We ran PBEsol on ZrTiSi2 (space group Pmc21) and found that its volume is 16.0 Å³/atom.
When In3Al3P2As4 (space group Cm) (biaxially strained by +1.6% in the (010) plane) is calculated with PET-OMat-S (machine-learned potential), the volume is 25.9 Å³/atom.
When BAlSb2 (space group P-4m2) (+1.2% uniaxial strain along [110]) is calculated with r²SCAN+D3(BJ) (remark: doubtful: the gap is so narrow that the bands may be crossed or inverted), the calculated smallest direct gap is 0.046 eV.
We ran PBE on SnSi3CGe3 (space group Cm) (biaxially strained by -1.5% in the (001) plane) and found that its volume is 19.9 Å³/atom.
When Bi2InGaO6 (space group P-6m2) (at 3 gigapascals) is calculated with PBEsol, the lattice constant a is 3.650 Å, the lattice constant c is 12.20 Å, the density is 8.241 g/cm³, the mean distance to the nearest neighbour is 2.079 Å, the shortest distance from In to its first shell of neighbours is 2.106 Å and the longest distance from In to its first shell of neighbours is 2.107 Å.
When TaSbS5 (space group I4mm) is calculated with PBEsol, the volume is 33.0 Å³/atom.
When AuMn2CoO4 (space group Pmmm) is calculated with LDA, the net moment is 1.13 μB/atom.
We ran EAM (force field) on B2 ZrCu ((001) in-plane biaxial strain of +1.5%, no out-of-plane cell relaxation) and found that its energy relative to the unstrained cell is 5.101 meV/atom and its mean in-plane stress, positive in tension is 3.167 GPa.
We ran PW91 on Bi2FeAlO6 (space group R3) ([0001] axis strained uniaxially by +2%) (remark: doubtful) and found that its hole mass (harmonic mean over directions) is 4.809 m_e.
When magnesium germanium nitride (space group P3m1) is calculated with PET-MAD-S 1.6+D3(BJ) (machine-learned potential), the shear modulus (Hill average) is 84.46 GPa, the Young's modulus (Hill average) is 211.0 GPa, the elastic constant C11 is 266.0 GPa, the elastic constant C12 is 91.29 GPa, the elastic constant C13 is 57.07 GPa and the elastic constant C33 is 318.5 GPa.
When Ga6AlP2As5 (space group R3m) ([0001] axis strained uniaxially by +1%) is calculated with GFN1-xTB (tight binding), the energy relative to the unstrained cell is 0.728 meV/atom and the uniaxial stress, positive in tension is 1.002 GPa.
When Ge3Si3N8 (space group Pm) ([100] axis strained uniaxially by +1.5%) is calculated with PBE, the longest distance from Si to its first shell of neighbours is 1.785 Å and the mean transverse strain is -0.415 %.
When a sheet of WMoTe4 is calculated with HSE06@PBE, the calculated smallest direct gap is 1.507 eV.
We ran LDA on MoReS2Se2 (space group P-6m2) (biaxially strained by +0.5% in the (0001) plane) and found that its density of states within about 0.2 eV of the Fermi level is 0.505 states/eV per atom.
When Ba3Sn2TiO9 (space group P4/mmm) (+0.8% biaxial strain in the (100) plane) is calculated with PBEsol, the energy relative to the unstrained cell is 1.537 meV/atom and the mean in-plane stress, positive in tension is 2.515 GPa.
When MgScGaO4 (space group R3m) is calculated with PET-OMAD-S (machine-learned potential), the volume is 11.2 Å³/atom.